Computed values

Ga3N2Sb (space group Cm)
functional: HSE12
calculated band-gap energy: 0.0 eV